At the DD-PBE0 on HSE06 geometries level, B on N's site in BN (space group F-43m) (charge +1, spin 1/2, about Cs symmetry, nucleus: B with 3 N at 1.52 to 1.58 Å and 1 B at 1.61 Å, 1.61 Å from the atom with the most spin, mean of 2 alike) (remark: the ground state is unsure) shows an isotropic ¹¹B hyperfine coupling a of 9.29 MHz, an axial ¹¹B hyperfine coupling b (A∥ = a + 2b) of 6.12 MHz, a quadrupole coupling eQVzz/h of ¹¹B of -1.47 MHz and a net spin on the atom (in its Voronoi cell) of 0.044 electrons.